| Crystal | Symmetry | System | Theory | Remark | Maximum host-atom displacement [Å] |
|---|---|---|---|---|---|
| cubic Cu1 S4 Sn2 | Fd3̄m | neutral S vacancy (V_S), 28-atom host supercell | r2SCAN | - | 0.502 |
| tetragonal Au1 Ca2 Ge4 Pt3 | P4̄m2 | neutral Au self-interstitial (Auᵢ), 30-atom host supercell | r2SCAN | - | 0.504 |
| monoclinic calcium metatantalate | C2/m | neutral O self-interstitial (Oᵢ), 36-atom host supercell | r2SCAN | - | 0.588 |
| Hf5Bi4 | I4/m | neutral Bi interstitial, 27-atom cell | r2SCAN | doubtful: the result may have an error that comes from the set-up or the analysis | 2.992 |
| rhombohedral potassium chromium disulfide | R3m | neutral K self-interstitial (Kᵢ), 28-atom host supercell | r2SCAN | - | 0.551 |
| triclinic C1 S5 Y5 | P1̄ | neutral C self-interstitial (Cᵢ), 33-atom host supercell | r2SCAN | - | 0.660 |
| trigonal Al3 Ge2 La3 Rh1 | P31m | neutral interstitial N (Nᵢ), 27-atom host supercell | r2SCAN | - | 0.350 |
| Ti6VMoC4 | R3m | neutral O interstitial, 24-atom cell | r2SCAN | - | 0.045 |
| MnNiCl6 | P-31m | neutral H interstitial, 24-atom cell | r²SCAN+rVV10 | - | 0.427 |
| tetragonal Ag1 C1 Ca2 Ni1 | P4/mmm | neutral Ca vacancy (V_Ca), 30-atom host supercell | r2SCAN | - | 0.926 |
| orthorhombic Cd1 O3 Sr2 | Imm2 | neutral Cd self-interstitial (Cdᵢ), 30-atom host supercell | PBEsol | - | 0.760 |
| trigonal Ag2 Al9 Cu1 | P3̄ | neutral Ag self-interstitial (Agᵢ), 36-atom host supercell | r2SCAN | - | 2.491 |
| orthorhombic Pd1 S1 Sn1 | Pca2₁ | neutral Sn self-interstitial (Snᵢ), 24-atom host supercell | r2SCAN | - | 1.216 |
| tetragonal Pt5 Si2 Y2 | P4/mmm | neutral Pt vacancy (V_Pt) (next to 2 Si), 36-atom host supercell | r2SCAN | - | 0.146 |
| trigonal Ba1 Cu2 Ge2 Y1 | P3̄m1 | neutral interstitial O (Oᵢ), 24-atom host supercell | r2SCAN | - | 0.203 |
| rhombohedral Cl6 Na2 Pb1 Sr1 | R3 | neutral interstitial H (Hᵢ), 40-atom host supercell | r2SCAN | - | 0.933 |